crystal	case	method	remark	charge state stable for all Fermi levels in the Si band gap [e]
S-decorated regular Si-Si bond near the Si$_{4}$O$_{5}$N$_{2}$/Si(001) interface	Si side of interface 1, d = 1.0 Å	HISS	one site in one model; shallow levels aren't counted	0.00
Si dangling bond (backed by three O) with P in place of the Si near the interface of SiO2 on Si(001) (model 2)	within non-crystalline SiO$_{2}$, 2.6 Å from interface no. 1	HISS	one site in one model; shallow levels aren't counted	0.00
Si dangling bond (backed by two Si and one O) with added SH near the interface of La-doped HfO2/SiO2 on Si(001)	0.4 Å into the silicon from its lower (001) interface with SiO$_{2}$ (interface 4)	HSE06 hybrid DFT	one site in one model; shallow levels aren't counted; a lower structure may be missing; its depth differs with its charge	0.00
O vacancy near the interfaces of Hf$_{0.5}$Zr$_{0.5}$O$_{2}$ over SiO$_{2}$ on Si(001)	2.1 Å into the amorphous SiO2 from interface 2, the first interface of SiO2 with Hf0.5Zr0.5O2, at a site bonded to 2 Si	r2SCAN meta-GGA	one site in one model; shallow levels aren't counted	0.00